Calculated properties

Q: What does ωB97X-D3(BJ) give for gaseous WF4(NH2)⁺ (singlet, cation of: amidotetrafluorotungsten)?
A: The Hirshfeld charge q(W) is 1.17 e, the Hirshfeld charge on each F atom is -0.09 e and the stockholder (Hirshfeld) charge on the amido ligand is 0.19 e.